Calculated properties

OFR2 predicts that CaNi2Zn3 (space group P6/mmm) has a DOS within ~0.4 eV of EF of 0.490 states/eV per atom.

PBEsol predicts that In(Mg) (site 2 of 2) in ordered Ba₂.₅Ca₀.₅Mg₂ (space group P4/mmm) (substituted fraction x = 1/16) has an energy of substitution of -0.90 eV.

LDA+SOC predicts that the (100) surface plane of NiPdCo (space group C2/m) (5.3 Å thick film) (remark: doubtful: it includes the strain energy of another functional's geometry) has a γ_surf of 2.24 J/m2.

HSE06 predicts that the (001) surface plane of MnNb₂Ta₂ (space group I4/mmm) (8.1 Å thick film) has a DOS within ~0.2 eV of EF of 1.003 states/eV per atom.

PBEsol predicts that Cd(Au) in AuCo₂Si₄ (space group R3̄m) (substituted fraction x = 1/4) has a DOS within ~0.4 eV of EF of 0.376 states/eV per atom.

HSE06 predicts that Ag(Au) in Au₆MgBa₂Si (space group R3̄m) (substituted fraction x = 1/18) has a DOS within ~0.4 eV of EF of 0.368 states/eV per atom.

r²SCAN gives neutral Fᵢ in RbNiBr₃ (rubidium nickel tribromide) (space group P6₃/mmc) (supercell size: 30 atoms) (remark: not the ground state) a maximum host-atom displacement of 0.228 Å.

r²SCAN predicts that Ge substituting for Zn (6-fold site) in Hf3Zn3N (space group Fd-3m) (1 in 12) has a DOS within ~0.4 eV of EF of 0.521 states/eV per atom.

r²SCAN gives CoTiSi (space group P6̄2m) a length of lattice vector a of 5.970 Å and a unit-cell parameter c of 3.705 Å.

r²SCAN predicts that Cu substituting for Mg in MgIn2O4 (space group Imma) (1 in 4) (remark: doubtful: the k-mesh, or the interpolation on it, may be too coarse) has an energy of substitution of 5.22 eV.

optPBE-vdW gives CrCuCoS₄ (space group P222) a net magnetic moment μ of 0.28 μ_B/atom.

r²SCAN gives MnPd3Au2Ni6 (space group Pmm2) a DOS within ~0.4 eV of EF of 0.896 states/eV per atom, a spin polarisation of the electronic states near the Fermi level of -63.28 % and a maximum site-projected spin moment of 3.726 Bohr magnetons.

HISS gives the (010) surface of Ca6PdAu5 (space group Cmmm) (22.6 Å film) a work function of 2.93 eV.

PET-OMat-S (machine-learned potential) predicts that AlInAuCuTe₄ (space group I4̄) has a ΔEf of -0.29 eV/atom.

HSE12s gives the (10-10) surface of ScAg2InO4 (space group P-3m1) (5.6 Å film) a calculated minimum direct band gap of 3.284 eV.

rVV10 gives a sheet of RhNi3Se8 (space group P-3m1) (1 layer) a work function of 5.45 eV.

N12 gives a (100) film of CaPd2InGa (about 9 Å thick (on the ordered crystal's own axes)) a DOS within ~0.2 eV of EF of 0.510 states/eV per atom.

r2SCAN+D3(BJ)-ATM predicts that Te(S) in CuKS (space group Pnma) (substituted fraction x = 1/8) (remark: doubtful: it relaxed to a cell whose proportions differ from the given one's by over 8%) has an energy of substitution of 1.02 eV.

HSE06 predicts that neutral v(O) in ZnO (zinc(II) oxide) (space group Pbca) (supercell size: 32 atoms) has a calculated largest energy gap near the Fermi level of 2.950 eV and a calculated highest occupied to lowest unoccupied eigenvalue gap of 2.950 eV. In experiments on undoped ZnO (hexagonal), the band gap is 3.2 eV (300 K, direct).

HSE06 predicts that Al₂GaInP₄ (space group P222₁) has a calculated largest energy gap near the Fermi level of 2.191 eV and a calculated highest occupied to lowest unoccupied eigenvalue gap of 2.191 eV.

HSE06 predicts that neutral v(S) in SnPbLi₂S₂Se₂ (space group C2) (supercell size: 32 atoms) has a calculated largest energy gap near the Fermi level of 2.306 eV and a calculated highest occupied to lowest unoccupied eigenvalue gap of 2.306 eV.

HSE06 gives a neutral F vacancy in Li2HfF6 (space group P-31m) (27-atom cell, from the pure elements) a formation enthalpy of 6.91 eV.

MS-B86bl gives Cr(Si) (site 1 of 2) in Pt₂Si (diplatinum silicide) (space group P31m) (substituted fraction x = 1/9) an energy of substitution of 2.53 eV.

r²SCAN predicts that Ge(Mo) in layered hexagonal MoMgN₂ (12.5% Ge doping) has a length of lattice vector a of 2.924 Å, a unit-cell parameter c of 10.47 Å, a doped-site bond distance d_avg, averaged over the 6 nearest neighbours of 2.098 Å and a ΔV/V (per-atom volumes) of 0.500 %.